DFT results

At the PET-OMAD-S (machine-learned potential) level, Cu substituting for Hg in zinc-blende HgSe (space group F-43m) (1 in 16) shows a substitution energy of 0.4 eV.

At the DFT (PBEsol) level, Sr_Mo in A15 Mo3Ge (space group Pm-3n, #223) (1 in 24) shows a substitution energy of 4.0 eV.

According to PET-MAD-S 1.6+D3(BJ) (machine-learned potential), Cl substituting for Se (site 2 of 4) in HfSnS2Se2 (space group P3m1) (1 in 16) has a substitution energy of -1.0 eV.

According to PET-OMat-S (machine-learned potential), Sb_Se in Ba4SeTe3 (space group Cmmm, #65) (1 in 4) has a substitution energy of 2.6 eV.

At the PET-MAD-S 1.6 (machine-learned potential) level, Si_C (site 3 of 3) in Ti8C4O3 (space group C2/m, #12) (1 in 8) shows a substitution energy of 3.7 eV.

According to r2SCAN meta-GGA, Mo_V in tetragonal rutile VO2 (1 in 8) has a substitution energy of 1.4 eV.

At the r2SCAN meta-GGA level, Si substituting for Pd in L12 FePd3 (space group Pm-3m) (1 in 24) (remark: doubtful: it includes the strain energy of another functional's geometry) shows a substitution energy of -0.8 eV.

At the TM level, Zn_Ge in nickel germanide Ni2Ge (space group P6_3/mmc, #194) (1 in 12) (remark: doubtful: it includes the strain energy of another functional's geometry) shows a substitution energy of 0.5 eV.